Computed values

La₁₃Nd₆O₂₈ (P3̄m1) by DFT (r2SCAN) → B0 123 GPa
La₃AcSi₄O₁₃ (P1̄) by DFT (r2SCAN) → B0 83 GPa
Ag5Ga6O12 (P-3m1) by DFT (r2SCAN) → B0 142 GPa
CsThPa₂O₃N₃ (C2/m) by r²SCAN+rVV10 → B0 86 GPa
ZnGeO3 (C2/c) by DFT (r2SCAN) → B0 103 GPa
MgZnAl2As2Te2 (Pmc21) by DFT (r2SCAN) → B0 56 GPa
LiCdInI₄ (Pnma) by DFT (r2SCAN) → B0 13 GPa
Ti₆CO₂ (P3̄1m) by DFT (r2SCAN) → B0 196 GPa
Ti₅Hg₂Al₄ (I4/mmm) by DFT (r2SCAN) → B0 107 GPa
Ga₂MoO₆ (P4₂/mnm) by DFT (r2SCAN) → B0 220 GPa
PmCd₂F₇ (P1̄) by r²SCAN+rVV10 → B0 118 GPa
CuBe7Zn4 (R-3m) by DFT (r2SCAN) → B0 124 GPa
Cu₂MgTiTe₄ (P4̄2m) by r²SCAN+rVV10 → B0 41 GPa
rubidium dichromate (C2/c) by DFT (r2SCAN) → B0 20 GPa
Gd₇Cu₁₆ZnO₃₂ (P1) by r²SCAN+U → B0 163 GPa
Sr₂Ni₃ (R3̄m) by DFT (r2SCAN) → B0 41 GPa
NaPt₂Al (Cmcm) by r²SCAN+rVV10 → B0 120 GPa
Sc2AgGa (Fm-3m) by DFT (r2SCAN) → B0 89 GPa
ZrNiPd₂ (P6₃/mmc) by DFT (r2SCAN) → B0 186 GPa
Mn₁₀AlSi₉N₂₀ (P1) by DFT (r2SCAN) → B0 190 GPa
LaScCCl₂ (P2₁/m) by DFT (r2SCAN) → B0 26 GPa
Zn₃Al₂Ge₃As₈ (I4̄3m) by r²SCAN+rVV10 → B0 72 GPa
PbMgIn4Te4I4 (P3m1) by r²SCAN+rVV10 → B0 20 GPa
CsTi₁₀Ge₁₀Sb₁₀ (I4/mmm) by r²SCAN+rVV10 → B0 91 GPa
YInO₂ (R3̄m) by r²SCAN+rVV10 → B0 95 GPa
MgNiGa₂ (Cmcm) by r²SCAN+rVV10 → B0 99 GPa
Sr2Ti6O13 (C2/m) by r²SCAN+U → B0 134 GPa
Al₄Mo₂O₉ (P3̄c1) by r²SCAN+U → B0 235 GPa
CdSn₄Se₅ (P3m1) by r²SCAN+rVV10 → B0 43 GPa
RaHgTe₂ (I4/mcm) by r²SCAN+rVV10 → B0 25 GPa
CdIn₂As₂Te (P3m1) by r²SCAN+rVV10 → B0 53 GPa
KNi₉Ge₄ (I4/mcm) by DFT (r2SCAN) → B0 153 GPa